Calculations on the reaction O-SiF3* + H2O → O-SiF2(OH)* + HF (co-reactant's ligand exchange; following O-H* + SiF4 → O-SiF3* + HF; the grafted Si is bonded to one O of the surface) on α-cristobalite SiO2(101) with 4.9 single silanols per nm² (1.63 nm² cell) with RPBE//r2SCAN+rVV10 (remark: r2SCAN+rVV10 missed its lab check on barriers; a higher saddle may lie on the way) yield an activation barrier (from the adsorbed state) of 1.16 eV, a transition-state energy (relative to the separated reactants) of 0.76 eV, a reverse barrier (from the adsorbed products) of 0.80 eV and an overall barrier (largest rise from any state to a later one, desorption included) of 1.16 eV.

Calculations on the etch step (*N)2SiF2 + HF(g) + HF(g) → (*N)SiF3 + *NH + HF(g) (HF breaking the Si-N back bond, with a second HF as the proton's relay; once the site has reacted with 1 HF; the site also has a dative bond to *NH2) on β-Si3N4(0001) surface with 6.0 F atoms and 6.0 NH groups per nm² (1.50 nm² surface cell) with HSE06-D3(BJ)//r2SCAN+rVV10 (remark: r2SCAN+rVV10 missed its lab check on barriers; a higher saddle may lie on the way; a lower path may exist) yield an activation barrier (from the adsorbed state) of 1.69 eV and a transition-state energy (relative to the separated reactants) of 0.67 eV.

Calculations on the ligand transfer O* + CF4 → O-CF3* + F*, which hands F to a top In atom (originally bonded to 5 O) on clean bixbyite In2O3(111) (1.78 nm² surface cell) with ωB97M-V//r2SCAN+rVV10 (remark: not checked against measurements; the ligand ends on another atom) yield an activation barrier (from the adsorbed state) of 2.73 eV, a transition-state energy (relative to the separated reactants) of 2.38 eV, a reverse barrier of 4.43 eV and an overall barrier (largest rise from any state to a later one) of 2.73 eV.

With HSE06-D3(BJ)//r2SCAN+rVV10, we obtain for the etch step CF3I(g) → CF3 (on 1 In) + I (on 1 P) (CF3I breaking its C-I bond) on clean InP(110) (1.47 nm² surface cell) (remark: not checked against measurements) an activation barrier (from the adsorbed state) of 1.05 eV, a transition-state energy (relative to the separated reactants) of 0.30 eV and a reverse barrier of 1.10 eV.

Calculations on the reaction GeCl2(g) + Cl* → GeCl3* (insertion in a surface bond) at a surface Ge atom on chlorine-terminated Ge(001)-2×1 surface (2.56 nm² surface cell) with r2SCAN+rVV10 (remark: not checked against measurements) yield an activation barrier (from the adsorbed state) of 0.46 eV, a transition-state energy (relative to the separated reactants) of 0.12 eV, a reverse barrier of 1.01 eV and an overall barrier (largest rise from any state to a later one) of 0.46 eV.

Calculations on the reaction B(C2H5)2* → BH(C2H5)* + C2H4(g) (β-hydride elimination; the group's β H atom goes to the B atom that bore the alkyl) at the two atoms of one dimer (Ge-B(C2H5)2 and Ge-H) on otherwise H-covered Si(001)-2×1, with its top layer of Ge (2.36 nm² supercell) with HSE06-D3(BJ)//r2SCAN+rVV10 with a ωB97M-V cluster correction (remark: not checked against measurements; no saddle was found) yield an activation barrier of 1.66 eV.

With rev-vdW-DF2//r2SCAN+rVV10, we obtain for the reaction O-H* + SiCl4 → O-SiCl3* + HCl (first ligand exchange) on hydroxylated m-HfO2(-111) with 2.3 terminal OH, 2.3 bridging OH and 2.3 H2O per nm² (1.31 nm² supercell) (remark: r2SCAN+rVV10 missed its lab check on barriers; a higher saddle may lie on the way; other bonds change too; the saddle covers only part of the step) an activation barrier (from the adsorbed state) of 0.64 eV, a transition-state energy (relative to the separated reactants) of -0.12 eV and an overall barrier (largest rise from any state to a later one, desorption included) of 1.46 eV.

With r2SCAN+rVV10, we obtain for the reaction Si-H* + Mn(iPr-amd)2 → Si-Mn(iPr-amd)* + HiPr-amd (ligand exchange on a hydrogen-ended surface; iPr-amd = N,N'-diisopropylacetamidinato) on Si(100)-2×1 with both atoms of every dimer capped by a single H (1.18 nm² surface cell) (remark: not checked against measurements; crowded by its periodic images) an activation barrier (from the adsorbed state) of 0.50 eV, a transition-state energy (relative to the separated reactants) of -0.32 eV and a reverse barrier (from the adsorbed products) of 0.81 eV.

Calculations on the reaction H(g) + F* → HF(g) (abstraction by a radical) at a surface Si atom at a step's edge on otherwise H-covered 4H-SiC(000-1) with bilayer steps (a neighbouring Si bears H, 2.62 nm² cell) with RPBE//r2SCAN+rVV10 (remark: r2SCAN+rVV10 missed its lab check on barriers) yield an activation barrier (from the adsorbed state) of 1.21 eV, a transition-state energy (relative to the separated reactants) of 1.29 eV, a reverse barrier (from the adsorbed products) of 1.19 eV and an overall barrier (largest rise from any state to a later one, desorption included) of 1.29 eV.

Calculations on the etch step (*N)(*O)2Si(NH2) + HF(g) + HF(g) → (*N)(*O)2SiF + HF(g) + NH3(g) (HF replacing NH2, with a second HF as the proton's relay) on amorphous Si2N2O with 1.7 × 10¹⁴ NH2/cm², 3.4 × 10¹⁴ OH/cm² and 3.4 × 10¹⁴ NH/cm² (at the Si atom initially bonded to two O (1.63, 1.64 Å) and two N (1.71, 1.72 Å), 1.71 Å bond cleaved, 1.18 nm² surface cell) with r2SCAN+rVV10 (remark: this method missed its lab check on barriers; a higher saddle may lie on the way; its edge-sharing tetrahedra may be unusually reactive; one patch of a glass that a learned potential made; one site of one small amorphous model; the saddle covers only a later part of the step; the surface is metastable, as it has a lower form) yield an activation barrier (from the adsorbed state) of 0.38 eV, a transition-state energy (relative to the separated reactants) of -1.44 eV and an overall barrier (largest rise from any state to a later one, desorption included) of 1.15 eV.

Calculations on the reaction O-H* + Si2Cl6 → O-Si(SiCl3)Cl2* + HCl (first ligand exchange; SiCl3 = trichlorosilyl) on hydroxylated rutile SnO2 (110) surface with terminal and bridging OH densities of 4.7 and 4.7 nm⁻² respectively (1.29 nm² surface cell) with HSE06-D3(BJ)//r2SCAN+rVV10 (remark: r2SCAN+rVV10 missed its lab check on barriers; a barrierless path may exist; sensitive to the slab's thickness) yield an activation barrier (from the adsorbed state) of 0.34 eV, a transition-state energy (relative to the separated reactants) of -0.31 eV, a reverse barrier (from the adsorbed products) of 0.60 eV and an overall barrier (largest rise from any state to a later one, desorption included) of 0.34 eV.

Calculations on the reaction Si-N + HBr → Si-Br + H-N of one molecule with one Si-N bond in non-crystalline SiOCN with 11 atom % H (represented by Si40O40N18C10H14) (for the bond that gave the lowest TS in the search) with r2SCAN on r2SCAN+rVV10 geometries (remark: barely checked against measurements; the glass is a bond-switching model; probably about 0.2 eV too low, to judge by coupled cluster on molecules; the attacked bond doesn't fully break) yield an activation barrier (from the molecule's lowest state beside the bond) of 0.54 eV.

Calculations on the reaction C3H8(g) → CH(CH3)2* + H* (dissociative adsorption; CH(CH3)2 goes to the Al atom and H to the N atom) at two bonded surface atoms (bare Al and bare N) on bare AlN (11-20) surface (1.07 nm² supercell) with RPBE//r2SCAN+rVV10 (remark: r2SCAN+rVV10 missed its lab check on barriers) yield an activation barrier (from the adsorbed state) of 1.45 eV, a transition-state energy (relative to the separated reactants) of 1.65 eV, a reverse barrier of 1.43 eV and an overall barrier (largest rise from any state to a later one) of 1.65 eV.

Calculations on the reaction AsH3(g) → AsH2* + H* (dissociative adsorption; AsH2 goes to the Ga atom and H to the N atom) at two bonded surface atoms (bare Ga and bare N) on clean GaN(11-20) (1.14 nm² cell) with RPBE//r2SCAN+rVV10 (remark: r2SCAN+rVV10 missed its lab check on barriers; a higher saddle may lie on the way) yield an activation barrier (from the adsorbed state) of 1.02 eV, a transition-state energy (relative to the separated reactants) of 0.85 eV and a reverse barrier of 1.92 eV.

Calculations on the reaction Zn-O + NH3 → Zn-NH2 + H-O of one molecule with one Zn-O bond in non-crystalline InGaZnO4 (one representative 1.97 Å bond forming angles of 92°, 115° and 139° at O, with 5 O ligands on the attacked Zn and 1 Zn and 3 In on the leaving O) with PBE0-D3(BJ) on r2SCAN+rVV10 geometries (remark: barely checked against measurements; a learned potential made the glass; other bonds change too; probably about 0.2 eV too low, to judge by coupled cluster on molecules; the search is unsure in glasses with a metal; includes the molecule's move from another atom, where it may react more easily; the attacked bond doesn't fully break) yield an activation barrier (from the molecule's lowest state beside the bond) of 1.85 eV.

With RPBE//r2SCAN+rVV10, we obtain for the reaction Zn(C2H5)2(g) + H* → ZnC2H5* + C2H6(g) (exchange with a surface group; the molecule's C atom bonds to the surface group's H atom, and the rest of the molecule stays on the surface) at a surface N adatom on H-covered InN(0001)-2×2 with N adatoms (1.30 nm² cell) (remark: not checked against measurements; a barrierless path may exist; a higher saddle may lie on the way) an activation barrier (from an intermediate) of 1.56 eV, a transition-state energy (relative to the separated reactants) of 1.40 eV and a reverse barrier (from an intermediate) of 2.10 eV.